Computed values

Sb diffusion in bulk hcp Ru by DFT-PBEsol (remark: the same calculation in r2SCAN missed its lab check) => Q_d, including any defect formation 5.01 eV
diffusion of P along the Σ11 (113)[1-10] symmetric tilt GB in fcc Cu by DFT-r2SCAN (remark: this method missed its lab check) => Arrhenius activation energy for diffusion along [1-10], including any point-defect formation term 1.33 eV, Arrhenius activation energy for diffusion along [33-2], including any point-defect formation term 1.56 eV, minimum activation energy over directions, referenced to bulk diffusion -0.18 eV, difference between grain-boundary and bulk activation energies plus segregation energy (lowest-barrier direction) -0.42 eV